DFT results

1. Se$_2$Ti$_3$ (I4/mmm, #139): DFT (r2SCAN) ħω_max 42 meV
2. AlCu$_2$GaTe$_4$ (I-42m, #121): r2SCAN+rVV10 c$_V$(298 K) 0.258 J g⁻¹ K⁻¹
3. Ba$_2$Nb$_2$O$_7$ (C2/m, #12), positive charge carriers (holes): HSE06 + SOC 600 K Seebeck coefficient when doped to 1e+18 carriers per cubic centimeter 764 uV/K, 600 K Seebeck coefficient when doped to 1e+19 carriers per cubic centimeter 566 uV/K, 600 K Seebeck coefficient when doped to 1e+20 carriers per cubic centimeter 368 uV/K, 600 K Seebeck coefficient when doped to 1e+21 carriers per cubic centimeter 175 uV/K
4. Heusler FeRu$_2$Si: DFT (PBEsol) resistivity ρ at 300 K 19.0 uOhm cm
5. CFO$_3$RbSr (P-6m2, #187): DFT (r2SCAN) E above hull 0.0 meV atom⁻¹, energy of cohesion 5.40 eV/atom, volumetric mass density 3.60 g/cc
6. Sr3CdIrO6 (R-3c), at 300 K: DFT (r2SCAN) cubic anharmonic force as a percentage of the harmonic force at classical thermal displacements 15, percentage of the inverse lifetime of heat-carrying phonons due to four-phonon collisions 5, tunnelling contribution as a percentage of thermal conductivity 10
7. ZnSnO$_3$ (zinc metastannate) (R-3c, #167), conduction-band electrons: HSE06 + SOC 300 K Seebeck coefficient when doped to 1e+18 carriers per cubic centimeter -306 uV/K, 300 K Seebeck coefficient when doped to 1e+19 carriers per cubic centimeter -130 uV/K, 300 K Seebeck coefficient when doped to 1e+20 carriers per cubic centimeter -34 uV/K
8. Cu$_2$S$_4$TaTl (Ama2, #40): r2SCAN + SOC σ/τ at zero doping and T = 900 K 0.00022 ×10¹⁸ per Ω m s
9. CrGe (chromium monogermanide) (P2$_1$3, #198), at a temperature of 300 K: DFT (r2SCAN) 50% quantile of the κ$_L$-weighted phonon frequency distribution 52 cm^-1, 90% quantile of the κ$_L$-weighted phonon frequency distribution 124 cm^-1
10. BaCuS$_3$Sr (Cmcm, #63): r2SCAN+rVV10 (remark: has imaginary modes; without LO-TO splitting) highest Γ-point phonon frequency 274 cm^-1
11. AgGeMn$_2$Te$_4$ (I-42m, #121), at a temperature of 300 K: r2SCAN+rVV10 phonon thermal conductivity along the a axis 1.5 W/m·K, phonon thermal conductivity along b 1.5 W/m·K, phonon thermal conductivity parallel to c 1.4 W/m·K
12. VSbO5 (C2/c): DFT (r2SCAN) vibrational contribution to the free energy at 50 K 77 meV atom⁻¹, vibrational contribution to the free energy at 100 K 76 meV atom⁻¹, vibrational contribution to the free energy at 200 K 67 meV atom⁻¹, vibrational contribution to the free energy at 298 K 51 meV atom⁻¹, vibrational contribution to the free energy at 600 K -30 meV atom⁻¹, vibrational contribution to the free energy at 1000 K -192 meV atom⁻¹
13. CaHfO$_8$P$_2$ (C2/m, #12), positive charge carriers (holes): HSE06 + SOC 300 K Seebeck coefficient when doped to 1e+18 carriers per cubic centimeter 759 uV/K, 300 K Seebeck coefficient when doped to 1e+19 carriers per cubic centimeter 560 uV/K, 300 K Seebeck coefficient when doped to 1e+20 carriers per cubic centimeter 362 uV/K, 300 K Seebeck coefficient when doped to 1e+21 carriers per cubic centimeter 162 uV/K
14. GeHgS (P3m1, #156): r2SCAN and r2SCAN+rVV10 low-frequency dielectric constant 13.3
15. sudburyite (PdSb) (P63/mmc): DFT (r2SCAN) ρ$_a$(300 K) 14 uOhm cm, resistivity ρ$_c$ at T = 300 K 16 uOhm cm
16. BaS$_2$ (barium disulfide) (C2/c, #15): hybrid DFT (HSE06) ε$_{inf}$ 4.47, refractive index 2.11, birefringence Δn 0.316, normal-incidence reflectance below the band gap 0.128, high-frequency polarizability α$_∞$ 11.2 Å³ per formula unit
17. CeCsS$_3$Zn (Cmcm, #63), S 2p photoelectron line, reference: 2H-TaS2, in space group 194: DFT (r2SCAN) electron binding energy with the valence band edge E$_v$ taken as zero 162.38 eV, ΔBE 1.57 eV, initial-state shift 0.79 eV, core-hole screening contribution to the binding energy shift 0.78 eV
18. β-Zn2P2O7 (C2/m), holes: HSE06 + SOC highest power factor normalised by the relaxation time at 300 K 6.5 ×10¹⁰ W/(m K² s), highest power factor normalised by the relaxation time at 600 K 16 ×10¹⁰ W/(m K² s), highest power factor normalised by the relaxation time at 900 K 24 ×10¹⁰ W/(m K² s)
19. ScSe$_2$Tl (R-3m, #166), conduction-band electrons: r2SCAN + SOC (remark: The undoped crystal's own electrons and holes change the coefficient by 10 μV/K or more up to 10¹⁸ per cm³ at 600 K and up to 10¹⁹ at 900 K, and the second set's often at heavier doping and lower temperature too. Those values, of which some even have their sign reversed, hang on the gap, and on giving electrons and holes the same relaxation time. r2SCAN usually makes a gap too narrow. HSE06 gives these bands a gap of 0.88 eV) highest power factor normalised by the relaxation time at 300 K 24 ×10¹⁰ W/(m K² s), highest power factor normalised by the relaxation time at 600 K 57 ×10¹⁰ W/(m K² s), highest power factor normalised by the relaxation time at 900 K 85 ×10¹⁰ W/(m K² s)
20. Mg$_3$O$_7$Ti$_2$ (Cmc2$_1$, #36): DFT (r2SCAN) Mg-projected mean phonon frequency 301 cm^-1, Ti-projected mean phonon frequency 313 cm^-1, O-projected mean phonon frequency 441 cm^-1
21. Dy$_5$Sb$_3$ (P6$_3$/mcm, #193): r2SCAN+rVV10 (remark: 4f levels left out) density of states at the Fermi energy including spin-orbit interaction 0.68 per eV per atom
22. Er$_3$F$_5$O$_2$ (Pnma, #62), at a temperature of 600 K: DFT (r2SCAN) 50% quantile of the κ$_L$-weighted phonon frequency distribution 54 cm^-1, 90% quantile of the κ$_L$-weighted phonon frequency distribution 190 cm^-1
23. Ga$_4$MnS$_8$Zn (P-4, #81), at a temperature of 300 K: DFT (r2SCAN) cubic anharmonic force as a percentage of the harmonic force at classical thermal displacements 17, percentage of the inverse lifetime of heat-carrying phonons due to four-phonon collisions 8, tunnelling contribution as a percentage of thermal conductivity 1
24. triple perovskite barium cobalt tantalate, at a temperature of 300 K: r2SCAN+U phonon thermal conductivity along the a axis 5.8 W/m·K, phonon thermal conductivity along b 5.8 W/m·K, phonon thermal conductivity parallel to c 4.9 W/m·K